Computed values

- monoclinic BeCaO4 [P21/c, monoclinic]: MACE-MPA-0+D3(BJ) (machine-learned potential) bulk modulus 118 GPa
- monoclinic AlN4Sc2Y [P2/m, monoclinic], -4.5% [010] uniaxial strain: PET-OMAD-S (machine-learned potential) ΔE vs. the undeformed cell 27.59 meV per atom, uniaxial stress (tension positive) -17.74 GPa